{"compound": "Pd3Se2", "space_group": "Cmcm", "system": "(100) surface, 7.1 Å film", "method": "DFT-PBEsol", "remark": "doubtful", "near-Fermi-level density of states (DOS, window half-width ≈ 0.2 eV) [states/eV per atom]": 0.532}
{"compound": "HfIrAl2", "space_group": "Cmcm, #63", "method": "r2SCAN+SOC", "near-Fermi-level density of states (DOS, window half-width ≈ 0.2 eV) [states/eV per atom]": 0.409}
{"compound": "(001) ScTiP surface", "space_group": "P4/nmm, #129", "system": "film thickness 14.1 Å", "method": "DFT (r2SCAN)", "near-Fermi-level density of states (DOS, window half-width ≈ 0.2 eV) [states/eV per atom]": 0.744}
{"compound": "IrCo", "space_group": "I41/amd", "system": "(001) surface, 5.6 Å film", "method": "DFT (r2SCAN)", "near-Fermi-level density of states (DOS, window half-width ≈ 0.2 eV) [states/eV per atom]": 0.913, "spin polarisation in the vicinity of the Fermi level [%]": -26.17, "maximum site-projected spin moment [Bohr magnetons]": 2.021}
{"compound": "(001) MgRuO4 surface", "space_group": "P2_1/c, #14", "system": "film thickness 7.5 Å", "method": "DFT-PBEsol", "near-Fermi-level density of states (DOS, window half-width ≈ 0.2 eV) [states/eV per atom]": 0.850}
{"compound": "(10-10) Sr2Au3Ga6 surface", "space_group": "P-62m, #189", "system": "film thickness 6.8 Å", "method": "HISS", "near-Fermi-level density of states (DOS, window half-width ≈ 0.2 eV) [states/eV per atom]": 0.305}
{"compound": "In3SnBi", "space_group": "P2_1/m, #11", "method": "hybrid DFT (HSE06)", "remark": "doubtful", "near-Fermi-level density of states (DOS, window half-width ≈ 0.2 eV) [states/eV per atom]": 0.273}
{"compound": "(001) Fe2Pt2Ni5 surface", "space_group": "C2/m, #12", "system": "film thickness 12.5 Å", "method": "DFT-PBEsol", "near-Fermi-level density of states (DOS, window half-width ≈ 0.2 eV) [states/eV per atom]": 1.072, "spin polarisation in the vicinity of the Fermi level [%]": -64.52, "maximum site-projected spin moment [Bohr magnetons]": 2.942}
{"compound": "(100) Mg7In2Ga2 surface", "space_group": "C2/m, #12", "system": "film thickness 10.3 Å", "method": "rMS-RPBEl", "remark": "doubtful", "near-Fermi-level density of states (DOS, window half-width ≈ 0.2 eV) [states/eV per atom]": 0.425}
{"compound": "Pu3Ga", "space_group": "Pm-3m, #221", "method": "hybrid DFT (HSE06)", "remark": "not the ground state", "near-Fermi-level density of states (DOS, window half-width ≈ 0.2 eV) [states/eV per atom]": 0.591, "spin polarisation in the vicinity of the Fermi level [%]": 16.65, "maximum site-projected spin moment [Bohr magnetons]": 5.285}
{"compound": "MgPd5Al4", "space_group": "P4/mmm", "method": "r2SCAN+SOC", "near-Fermi-level density of states (DOS, window half-width ≈ 0.2 eV) [states/eV per atom]": 0.338}
{"compound": "(110) VMn2Co surface", "space_group": "Fm-3m, #225", "system": "film thickness 8.0 Å", "method": "DFT-PBEsol", "remark": "doubtful", "near-Fermi-level density of states (DOS, window half-width ≈ 0.2 eV) [states/eV per atom]": 1.025, "spin polarisation in the vicinity of the Fermi level [%]": 2.27, "maximum site-projected spin moment [Bohr magnetons]": 2.589}
{"compound": "Sr3Au4Cu2", "space_group": "C2/m", "method": "DFT-PBEsol", "near-Fermi-level density of states (DOS, window half-width ≈ 0.2 eV) [states/eV per atom]": 0.379, "Voigt–Reuss–Hill shear modulus [GPa]": 21.95, "modulus of elasticity (Hill average) [GPa]": 58.57, "VRH Poisson's ratio": 0.334, "polycrystalline P-wave velocity [km s⁻¹]": 3.091, "transverse elastic wave velocity in the polycrystal [km s⁻¹]": 1.543}
{"compound": "(100) Ta2NbGe2 surface", "space_group": "P4/mbm, #127", "system": "film thickness 6.8 Å", "method": "vdW-DF2", "near-Fermi-level density of states (DOS, window half-width ≈ 0.2 eV) [states/eV per atom]": 1.014}
{"compound": "(110) Ag9Cu surface", "space_group": "P4/m, #83", "system": "film thickness 9.0 Å", "method": "DFT (LDA)", "near-Fermi-level density of states (DOS, window half-width ≈ 0.2 eV) [states/eV per atom]": 0.306}
{"compound": "(100) Co3Si surface", "space_group": "Cmcm, #63", "system": "film thickness 9.3 Å", "method": "DFT (r2SCAN)", "near-Fermi-level density of states (DOS, window half-width ≈ 0.2 eV) [states/eV per atom]": 0.769, "spin polarisation in the vicinity of the Fermi level [%]": -41.04, "maximum site-projected spin moment [Bohr magnetons]": 1.886}
{"compound": "Ta5Mo4Pt", "space_group": "P4/mmm, #123", "method": "WC", "near-Fermi-level density of states (DOS, window half-width ≈ 0.2 eV) [states/eV per atom]": 0.736}
{"compound": "(001) CaPtGe surface", "space_group": "P2_1/c, #14", "system": "film thickness 3.5 Å", "method": "DFT-PBEsol", "near-Fermi-level density of states (DOS, window half-width ≈ 0.2 eV) [states/eV per atom]": 0.523}
{"compound": "SrMgPdSi2", "space_group": "I-4m2", "system": "(100) surface, 8.5 Å film", "method": "r2SCAN+rVV10", "remark": "doubtful", "near-Fermi-level density of states (DOS, window half-width ≈ 0.2 eV) [states/eV per atom]": 0.432}
{"compound": "CaAg2ZnF8", "space_group": "C2/m", "system": "(010) surface, 10.3 Å film", "method": "hybrid DFT (HSE06)", "near-Fermi-level density of states (DOS, window half-width ≈ 0.2 eV) [states/eV per atom]": 0.312}
{"compound": "HoPdBi", "space_group": "F-43m, #216", "method": "BEEF-vdW", "near-Fermi-level density of states (DOS, window half-width ≈ 0.2 eV) [states/eV per atom]": 2.654, "mean carrier speed at the Fermi energy [10⁵ m/s]": 0.899, "spin polarisation in the vicinity of the Fermi level [%]": -83.40, "maximum site-projected spin moment [Bohr magnetons]": 3.453}
{"compound": "(001) Sc3Te2Se2 surface", "space_group": "C2/m, #12", "system": "film thickness 13.6 Å", "method": "DFT (r2SCAN)", "near-Fermi-level density of states (DOS, window half-width ≈ 0.2 eV) [states/eV per atom]": 0.360}
{"compound": "BaAu4As2", "space_group": "C2/m, #12", "method": "DFT-PBEsol", "near-Fermi-level density of states (DOS, window half-width ≈ 0.2 eV) [states/eV per atom]": 0.283}
{"compound": "Ti2Sn", "space_group": "I4/mmm", "system": "(001) surface, 18.0 Å film", "method": "DFT-PBEsol", "near-Fermi-level density of states (DOS, window half-width ≈ 0.2 eV) [states/eV per atom]": 1.644}
{"compound": "Rh5Pt", "space_group": "P4/mmm", "system": "(110) surface, 5.7 Å film", "method": "vdW-DF-cx", "near-Fermi-level density of states (DOS, window half-width ≈ 0.2 eV) [states/eV per atom]": 1.615}
{"compound": "Fe3Pt2", "space_group": "I4/mmm, #139", "method": "DFT-PBEsol", "remark": "doubtful: it relaxed to a cell whose proportions differ from the given one's by over 8%", "near-Fermi-level density of states (DOS, window half-width ≈ 0.2 eV) [states/eV per atom]": 0.775, "spin polarisation in the vicinity of the Fermi level [%]": -51.46, "maximum site-projected spin moment [Bohr magnetons]": 2.867}
{"compound": "Fe5Ga", "space_group": "Cmmm", "system": "(100) surface, 7.8 Å film", "method": "DFT-PBEsol", "near-Fermi-level density of states (DOS, window half-width ≈ 0.2 eV) [states/eV per atom]": 0.997, "spin polarisation in the vicinity of the Fermi level [%]": -25.10, "maximum site-projected spin moment [Bohr magnetons]": 2.558}
{"compound": "(100) MnCu4S5 surface", "space_group": "I-4, #82", "system": "film thickness 4.0 Å", "method": "hybrid DFT (HSE06)", "near-Fermi-level density of states (DOS, window half-width ≈ 0.2 eV) [states/eV per atom]": 0.251, "spin polarisation in the vicinity of the Fermi level [%]": -24.01, "maximum site-projected spin moment [Bohr magnetons]": 2.802}
{"compound": "(001) YRuSn2 surface", "space_group": "Cmcm, #63", "system": "film thickness 7.4 Å", "method": "DFT (r2SCAN)", "near-Fermi-level density of states (DOS, window half-width ≈ 0.2 eV) [states/eV per atom]": 0.551}
{"compound": "(110) Nb8In surface", "space_group": "I4/mmm, #139", "system": "film thickness 6.9 Å", "method": "DFT-PBEsol", "near-Fermi-level density of states (DOS, window half-width ≈ 0.2 eV) [states/eV per atom]": 1.423}
{"compound": "CoAl (cobalt monoaluminide)", "space_group": "P3m1, #156", "system": "(11-20)-oriented surface, film thickness 6.7 Å", "method": "DFT-PBEsol", "near-Fermi-level density of states (DOS, window half-width ≈ 0.2 eV) [states/eV per atom]": 0.889, "spin polarisation in the vicinity of the Fermi level [%]": -45.53, "maximum site-projected spin moment [Bohr magnetons]": 1.522}
{"compound": "(100) LaAg2Al2 surface", "space_group": "P4/nmm, #129", "system": "film thickness 8.8 Å", "method": "GAM", "near-Fermi-level density of states (DOS, window half-width ≈ 0.2 eV) [states/eV per atom]": 0.688}